Calculated properties

CrTa8(110) surface (I4/mmm, #139), 6.9 Å thin film by vdW-DF3-opt2 -> work function 5.00 eV
Mo3S3Te5V (P1, #1), Bi_Mo (site 1 of 3), 1 out of 6 by optB88-vdW (remark: doubtful: it includes the strain energy of another functional's geometry) -> substitution energy 3.55 eV
AgLa2Sc(110) surface (P4mm, #99), 15.1 Å thin film by r2SCAN+SOC -> work function 2.95 eV
Al7As2P5 (R3m, #160), Al_i^0, simulation box of 56 atoms by DFT (LDA) (remark: doubtful) -> net spin moment of the cell 0.000 μB, largest spin moment on one atom 0.000 μB
triclinic BiNbO4, Mo_Bi (6-fold site), 1 out of 4 by DFT (r2SCAN) -> substitution energy -0.14 eV
AlFeLi2O4 (Pmn21, #31), V_O^0 (site 1 of 3), simulation box of 32 atoms by DFT-PBEsol -> net spin moment of the cell 18 μB, largest spin moment on one atom 3.814 μB
Zr3Al2 (P42/mnm), Ti substituting for Zr (site 2 of 3), 1 in 24 by DFT (r2SCAN) -> lattice constant a 7.646 Å, lattice constant c 6.953 Å, mean distance from the doped site to its 6 nearest neighbours 2.830 Å, change in volume per atom -0.749 %
Hf2Ti2C3N (R-3m), (11-20) surface, 6.3 Å film by DFT-PBEsol -> density of states within about 0.2 eV of the Fermi level 0.425 states/eV per atom
AgMg2Ni (Fm-3m, #225) by DFT (r2SCAN) -> volume 15.9 Å³/atom
Ge2SbSeTe2 (Pm, #6) by vdW-DF-cx (remark: doubtful: it includes the strain energy of another functional's geometry) -> energy of formation -0.05 eV/atom
AlB2N2P (P3m1, #156), Si_N (site 2 of 4), x_Si = 25% by DFT (r2SCAN) -> density of states within about 0.4 eV of the Fermi level 0.113 states/eV per atom
La2ZnRhO6 (P21/c), (010) surface, 8.5 Å film by DFT (r2SCAN) -> surface energy 1.31 J/m2
Sr7Ca3 (C2/m), Sc substituting for Sr (site 3 of 4), 2.86% Sc by DFT-PBEsol -> density of states within about 0.4 eV of the Fermi level 1.403 states/eV per atom
HfMgO6Y2 (R3, #146), Hf_i^0, 40-atom supercell, referenced to the pure elements by hybrid DFT (HSE06) (remark: doubtful: it includes the strain energy of another functional's geometry) -> defect formation energy 6.72 eV
As3BrHg2(100) surface (C2/c, #15), 8.0 Å thin film by hybrid DFT (HSE06) (remark: doubtful: it includes the strain energy of another functional's geometry) -> surface energy 0.23 J/m2
MgCd2Zn3S6 (Cm), neutral Zn vacancy (site 1 of 3), 36-atom cell by r2SCAN+rVV10 (remark: doubtful: the moment doesn't fit the electron count, so bands are partly filled on this k-mesh) -> net spin moment of the cell 1.873 μB, largest spin moment on one atom 0.263 μB
CuZnBi (F-43m) by DFT (r2SCAN) -> calculated band gap 0.00 eV
AlMo2N4W (P3m1, #156) by MACE-MPA-0 (machine-learned potential) -> shear modulus (Hill average) 53.46 GPa, Young's modulus (Hill average) 148.2 GPa, elastic constant C11 303.6 GPa, elastic constant C12 188.1 GPa, elastic constant C13 149.9 GPa, elastic constant C33 363.4 GPa
Al3GaInSb5 (Imm2, #44), In_Al^0 (site 3 of 3), simulation box of 50 atoms by DFT (r2SCAN) -> mean outward shift of the defect site's first shell of neighbours 0.128 Å, largest shift of a host atom 0.134 Å
CCo3CuLa (P6/mmm, #191), N_C, 1 out of 6 by hybrid DFT (HSE06) -> substitution energy 0.14 eV
double perovskite Ca2FeO6Os by SOGGA (remark: doubtful) -> largest spin moment on one atom 3.676 μB
Cl3Re (R-3m, #166), S_Cl (site 3 of 3), 1 out of 18 by r2SCAN+rVV10 -> net spin moment of the cell 1 μB, largest spin moment on one atom 0.351 μB
AsBa2 (Fm-3m, #225), Ba_As^0, As-rich environment, 24 atoms per supercell by MACE-MPA-0 (machine-learned potential) -> defect formation energy 6.35 eV
Zr4ZnGa (I422) by r2SCAN+SOC -> density of states within about 0.4 eV of the Fermi level 0.920 states/eV per atom
cubic BaZrO3 (Pm-3m), Co substituting for Zr, 1 in 8 by hybrid DFT (HSE06) (remark: doubtful) -> substitution energy 9.53 eV
B12Lu(001) surface (Fm-3m, #225), 7.4 Å thin film by r2SCAN+rVV10 -> work function 5.38 eV; vs experiment: B12Lu (phase not stated): work function 4.3 eV (compact sample, effective value at 1900 K, thermionic emission)
Al6BaPt (P4/mmm, #123), V_Al^0 (5-fold site), 32-atom supercell, referenced to the pure elements by DFT (LDA) (remark: doubtful: it includes the strain energy of another functional's geometry) -> defect formation energy 1.51 eV
B2 TiRu (Pm-3m), Mo substituting for Ru, 1 in 16 by r2SCAN+SOC -> density of states within about 0.4 eV of the Fermi level 0.290 states/eV per atom
InKTe2(100) surface (I4/mcm, #140), 8.6 Å thin film by r2SCAN+SOC -> surface energy 0.19 J/m2
Ag4Cu(001) surface (C2/c, #15), 6.9 Å thin film by hybrid DFT (HSE06) -> work function 4.43 eV
Mn3V2PtC2 (Cm) by DFT-PBEsol -> net moment 0.09 μB/atom
C5HfZr4 (C2/m, #12) by TM -> density of states within about 0.4 eV of the Fermi level 0.158 states/eV per atom